Calculated properties

BiCu5S4 in Pmmn; r2SCAN shifted to the HSE06 gap; na(589 nm) 3.65; refractive index at 589 nm for light polarized along b 3.92; RI at 589 nm (along c) 3.55
RhZnGa2 in Cmcm; r2SCAN meta-GGA; interband contribution to ε2 at 3 eV 17; interband contribution to ε2 at 5 eV 11
PbLa3I3 in I4132; r2SCAN+rVV10; formation enthalpy -1.37 eV/atom
Sc5As4S in I4/m; r2SCAN meta-GGA; cell volume per atom 20.0 Å³/atom
Ca2Cu7Al3 in P2/m; r2SCAN meta-GGA; formation enthalpy -0.26 eV/atom
ZrCu4Ga in F-43m; r2SCAN meta-GGA; interband contribution to ε2 at 0.5 eV 18; interband contribution to ε2 at 0.75 eV 9.2; interband contribution to ε2 at 1 eV 21; interband contribution to ε2 at 1.25 eV 83; interband contribution to ε2 at 1.5 eV 57; interband contribution to ε2 at 2 eV 33
Ba3Pt4In4 in Immm; r2SCAN meta-GGA; electronic density of states at the Fermi level N(EF) 0.37 per eV per atom
MgPdZn2Ga in Cmcm; r2SCAN meta-GGA; Re εr at 633 nm wavelength -7.1; imaginary permittivity ε″ at 633 nm 26
Co(H2SeO3)2Cl2·2H2O in P21/c; HSE06 hybrid DFT; size of the largest magnetic moment inside any cobalt atomic sphere 2.62 μ_B
Ca2Ag5Al5 in Pmmm; r2SCAN meta-GGA; Re εr at 633 nm wavelength -1.1; imaginary permittivity ε″ at 633 nm 19
LaMgAuGe2 in I-4m2; r2SCAN meta-GGA; Fermi-level DOS projected onto La 5d orbitals (per eV per La atom) 0.96; Fermi-level DOS projected onto La 4f orbitals (per eV per La atom) 0.19; Fermi-level DOS projected onto Au 5d orbitals (per eV per Au atom) 0.15; Fermi-level DOS projected onto Ge 4s orbitals (per eV per Ge atom) 0.10; Fermi-level DOS projected onto Ge 4p orbitals (per eV per Ge atom) 0.37
Y2Ni4Ga3Si in P-4m2; r2SCAN meta-GGA; number of 4d electrons per yttrium atom in filled states 2.1; centroid of the occupied Y 4d PDOS (EF = 0) -2.64 eV; number of 3d electrons per nickel atom in filled states 8.9; centroid of the occupied Ni 3d PDOS (EF = 0) -2.06 eV; number of 4s electrons per gallium atom in filled states 1.2; centroid of the occupied Ga 4s PDOS (EF = 0) -6.89 eV